Calculations on a neutral Zr vacancy in ZrAu2 [I4/mmm] (Zr-rich) with r2SCAN yield a unrelaxed formation energy of 2.18 eV and a change of net moment of 2 μB.

With r2SCAN, we obtain for a statistically disordered mixed crystal of Sc₀.₅Ga₀.₅TaO₄ [P2/c] a volume of 11 Å³ per atom.

Calculations on a neutral Zn vacancy in MgZnSe2 [R3m] (Zn-rich) with r2SCAN+rVV10 yield a change of net moment of 0.0 μB.

With r2SCAN+rVV10, we obtain for a (101̄)-oriented BaSrTiSe₄ surface [P2₁/m] (terminated by Sr over Se, from the bulk band edges) an ionization potential of 4.7 eV.

With r2SCAN with HSE06 band edges, we obtain for low-temperature monoclinic BaBiO3 [P21/c] a p type limit above valence band of 0.14 eV and a n type limit below conduction band of -0.38 eV.

Calculations on the (001) surface of LaTmO3 [Pnma] (ending in 2 O over O, from the bulk band edges) with r2SCAN (remark: 4f levels left out) yield an electron affinity of 0.6 eV.

With r2SCAN+rVV10 with HSE06 band edges, we obtain for F_S in CdInAsS [R3m] (remark: further charges may be stable) a transition level above valence band (+1/-1) of 0.88 eV and a transition level below conduction band (+1/-1) of 0.04 eV.

Calculations on a (100)-oriented Heusler ScAg₂In surface (terminated by 2 Ag over ScIn) with r2SCAN yield a work function of 4.2 eV.

Calculations on Al_Zn in ordered Mg₀.₅Zn₀.₅O [P3m1] with HSE06 yield a transition level above valence band (+1/0) of 3.46 eV and a transition level below conduction band (+1/0) of 0.08 eV.

With HSE06, we obtain for a random alloy of In0.111Ga0.889As [F-43m] a theoretical band gap of 1.3 eV.

Calculations on V_Y in YAl₇N₈ [Cm] with r2SCAN with HSE06 band edges yield a transition level above valence band (0/-1) of 2.15 eV, a transition level below conduction band (0/-1) of 2.37 eV, a transition level above valence band (-2/-3) of 3.09 eV and a transition level below conduction band (-2/-3) of 1.44 eV.

With r2SCAN+rVV10, we obtain for a (102̄)-oriented NbS₃-I surface (terminated by S over half a plane of S and S) a theoretical gap at face of 0.47 eV.

Calculations on S on Se's site in ullmannite-type IrSbSe [P213] (in the growth that favours it most) with r2SCAN with HSE06 band edges yield a formation energy with Fermi level at valence band top (charge 0) of 0.10 eV.

With r2SCAN, we obtain for a (101)-oriented Gd₂OSe₂ surface [Pnma] (terminated by Se (out of GdSe₂) over GdSe (out of GdSe₂) and GdSe, from the bulk band edges) an electron affinity of 4.1 eV.

Calculations on a dilute Ag solute in Pt2Si [I4/mmm] with r2SCAN (remark: it replaces Pt; with a chemical potential of -0.92 eV for the replaced atom) yield a heat of solution from its element of 0.89 eV.

Calculations on the (110) surface of Rb3Au7 [Cmmm] (ending in RbAu over Rb) with r2SCAN yield a work function of 2.7 eV.

Calculations on Teᵢ in BiScTe₃ [R3m] with r2SCAN+rVV10 with HSE06 band edges (remark: further charges may be stable) yield a zero phonon line (electron capture at charge +1) of 0.97 eV, a relaxation energy (electron capture at charge +1) of 0.20 eV, a mean phonon energy (electron capture at charge +1) of 17 meV, a lower bound on the Huang Rhys factor (electron capture at charge +1) of 12.3, a classical barrier to nonradiative capture (electron capture at charge +1) of 0.73 eV and an emission peak if radiative (electron capture at charge +1) of 0.77 eV.

With r2SCAN, we obtain for dilute-limit Co incorporation in MoN [P6₃/mmc] (remark: it replaces Mo; with a chemical potential of 0.0 eV for the replaced atom) a heat of solution from its element of 0.65 eV.

Calculations on a (100)-oriented HfAu₄In surface [C2/m] (terminated by 2 Au over HfIn) with r2SCAN yield a tensile surface stress averaged over directions of 2.2 N/m.

With r2SCAN+rVV10, we obtain for a (001)-oriented SrRhSb surface [P2₁/c] (terminated by Sb over Sr) an outer atoms move out from slab middle (Sb) of 0.41 Å.

With r2SCAN with HSE06 band edges, we obtain for Mg on Nd's site in NdEr3S6 [P21/m] (remark: 4f levels left out) a transition level above valence band (+1/-1) of 0.45 eV and a transition level below conduction band (+1/-1) of 1.35 eV.

With r2SCAN with HSE06 band edges, we obtain for V_Se in Cu₂CdSiSe₃S [Cm] (2a (0.64, 0, 0.22), allowed μi giving the lowest defect ΔHf) a formation energy with Fermi level in mid gap of 2.00 eV.

With r2SCAN+rVV10, we obtain for the (05-54) surface of Ba3GdInS6 [R-3c] (ending in S over S and S) a surface energy of 0.8 J/m².

With r2SCAN+U+rVV10, we obtain for LiVCl₄ [P1̄] an energy above hull of 10 meV/atom and a density of 2.65 g/cm³.